DFT results

DFT-r2SCAN run on vanadium cobalt boride VCo₂B₄ (space group P4₂/mmc) finished: magnetic moment per atom = 0.00 μB/atom
DFT-PBE run on LaOsP (space group P213) finished: heat of formation = -0.83 eV atom⁻¹
r²SCAN+U run on LiMnPO₄ (space group Pna2₁) finished: heat of formation = -2.51 eV atom⁻¹
DFT-HSE06 run on nickel manganese sulfide NiMnS₂ (space group P6₃mc) finished: computed band gap = 1.91 eV